Calculations on a surface Hf atom (bonded to 6 O, and to F of the adsorbate; 3.8 Å below the adsorbate-free surface's top heavy atom; one of 2 alike) beside reacted NF3 (split into NO (with O from the slab, with no bond to the surface) and 3 × F (on Hf)) on amorphous HfO2 with 6.7 F per nm² (coverage 0.84 per nm²) with r2SCAN on r2SCAN+rVV10 geometries (remark: one small patch, and a learned potential made the glass; the surface is metastable, as it has a lower form; other products may be lower) yield a Q_Bader of Hf (ground state) of 2.64 e and a net Bader charge of the core-ionized hafnium atom, core-hole charge included of 2.78 e.